{"compound": "Ti5In4", "space_group": "I4/mmm", "system": "+2.25% [100]/[001] shear strain", "method": "GGA-PBEsol", "density of states within about 0.2 eV of the Fermi level [states/eV per atom]": 0.843, "energy relative to the unstrained cell [meV/atom]": 2.145, "shear stress [GPa]": 1.629}
{"compound": "Ca2Pd6Ga", "space_group": "C2/m", "method": "rev-vdW-DF2", "density of states within about 0.2 eV of the Fermi level [states/eV per atom]": 0.382}
{"compound": "Rh3NiGa2", "space_group": "P-3m1", "system": "uniaxial [1-100] strain of -3%", "method": "r²SCAN", "net moment [μB per atom]": 0.29}
{"compound": "Pb3ZnSeTe3", "space_group": "P3m1", "method": "LDA", "volume [Å³ per atom]": 36.1}
{"compound": "RhCo7", "space_group": "Fm-3m", "method": "BEEF-vdW", "energy of formation [eV per atom]": 0.04}
{"compound": "CaTiN2", "space_group": "Pmmn", "method": "HSE06", "calculated band gap [eV]": 1.83}
{"compound": "TaV3Co4Si4", "space_group": "Pm", "method": "PET-OMat-S (machine-learned potential)", "shear modulus (Hill average) [GPa]": 113.0, "Young's modulus (Hill average) [GPa]": 287.5, "Poisson's ratio (Hill average)": 0.272, "longitudinal speed of sound in a polycrystal [km/s]": 6.883, "transverse speed of sound in a polycrystal [km/s]": 3.854, "elastic Debye temperature [K]": 551.8}
{"compound": "TaNb2MoCo8", "space_group": "P3m1", "method": "HSE06", "remark": "doubtful", "volume [Å³ per atom]": 13.3}
{"compound": "YC", "space_group": "P6_3/mmc", "method": "HSE06", "volume [Å³ per atom]": 16.6}
{"compound": "FeN3O3Br", "space_group": "P6_3mc", "system": "pressure: 1 GPa", "method": "vdW-DF-C09", "remark": "doubtful", "mean electron mass [electron masses]": 5.86}
{"compound": "Hf3NiO", "space_group": "Cmcm", "method": "r2SCAN+rVV10", "density of states within about 0.2 eV of the Fermi level [states/eV per atom]": 0.625}
{"compound": "Ba2SrY3Ag3Sn3", "space_group": "Imm2", "method": "SevenNet-0 (machine-learned potential)", "lowest optical phonon at the zone centre (negative if imaginary) [cm⁻¹]": 25.00}
{"compound": "Ti4MnCu", "space_group": "P4/mmm", "method": "HSE06", "density of states within about 0.2 eV of the Fermi level [states/eV per atom]": 0.547}
{"compound": "BaZnCd6", "space_group": "P4/mmm", "method": "GGA-PBEsol", "volume [Å³ per atom]": 24.7}
{"compound": "CoCu3", "space_group": "Pmmn", "method": "r²SCAN", "remark": "not the ground state; doubtful: the cell isn't fully relaxed", "net moment [μB per atom]": 0.47}
{"compound": "Hg8SeS3Te4", "space_group": "C2", "method": "PET-OMat-S (machine-learned potential)", "energy of formation [eV per atom]": -0.14}